First-principles data

1. gaseous SeH(vinyl), name: hydrido(vinyl)selenium: r²SCAN-D4//ωB97X-D3(BJ) (remark: not checked against measurements) vertical ionization energy 8.50 eV, adiabatic ionization energy 8.40 eV